Computed values

layered LiVO₂; DFT (PBE); heat of formation -2.24 eV/atom
K₃AgCr₂O₈ in P3̄m1; r²SCAN+rVV10; heat of formation -1.94 eV/atom
DyPo₂ in Cmcm; r2SCAN meta-GGA; heat of formation -1.08 eV/atom
D023 MgAg3 in I4/mmm; r2SCAN meta-GGA; heat of formation -0.13 eV/atom
Mn₂RhPt₂ in I4/mmm; r2SCAN meta-GGA; heat of formation -0.50 eV/atom
Cs₂Tc(PO₄)₂ in P3̄; r2SCAN meta-GGA; heat of formation -2.26 eV/atom
Sr4Sn3VO12 in P21/m; r²SCAN+U; heat of formation -2.65 eV/atom
Mn₂ZnAl₂P₄ in P3m1; r²SCAN+rVV10; heat of formation -0.52 eV/atom
Mn₄Ir₆P in I4/mmm; r2SCAN meta-GGA; heat of formation -0.42 eV/atom
As4O9F2 in I4/m; r²SCAN+D4; heat of formation -1.40 eV/atom
Mn₂FeCo₃Si₂ in P4̄m2; r²SCAN+rVV10; heat of formation -0.42 eV/atom
PbBrCl in Pnma; r²SCAN+rVV10; heat of formation -1.28 eV/atom
TiCrH₄ in R3̄m; r2SCAN meta-GGA; heat of formation -0.28 eV/atom
Co₂FeSb₃O₁₂ in P2₁2₁2; r²SCAN+U; heat of formation -1.50 eV/atom
Zn₃H₂Cl₄ in Fdd2; r2SCAN meta-GGA; heat of formation -0.90 eV/atom
CrAs₂O₇ in P1; r2SCAN meta-GGA; heat of formation -1.47 eV/atom
HgVCl₃ in P6₃/mmc; r²SCAN+U; heat of formation -1.09 eV/atom
Sc2MoB4 in Imm2; r2SCAN meta-GGA; heat of formation -0.71 eV/atom
Mg₃PN in Pm3̄m; r²SCAN+rVV10; heat of formation -0.91 eV/atom
ScIr₂B₂ in Fddd; r2SCAN meta-GGA; heat of formation -0.72 eV/atom
SrU2O6 in Immm; r2SCAN meta-GGA; heat of formation -3.51 eV/atom
Ta₂N₃ in Cmcm; r2SCAN meta-GGA; heat of formation -1.19 eV/atom
La₂PdH₄O₂ in Cmce; r2SCAN meta-GGA; heat of formation -1.71 eV/atom
PtBiSb in Pca2₁; r²SCAN+rVV10; heat of formation -0.39 eV/atom
K₂NpF₆ in P6̄2m; r2SCAN meta-GGA; heat of formation -3.65 eV/atom
Li₄CdN₂ in Immm; r2SCAN meta-GGA; heat of formation -0.30 eV/atom
Rb3LaI6 in R3; r2SCAN meta-GGA; heat of formation -1.74 eV/atom
Tl₃Mo₃SbSe₃ in P6₃/m; r2SCAN meta-GGA; heat of formation -0.37 eV/atom
Ca₆PtO₈ in Fm3̄m, no spin; r²SCAN+rVV10; heat of formation -2.80 eV/atom
LaY2Ge6 in P-4m2; r2SCAN meta-GGA; heat of formation -0.66 eV/atom
IrAsTe in P2₁3; r2SCAN meta-GGA; heat of formation -0.50 eV/atom
Re₂BeSi₃ in I4/mmm; r2SCAN meta-GGA; heat of formation -0.40 eV/atom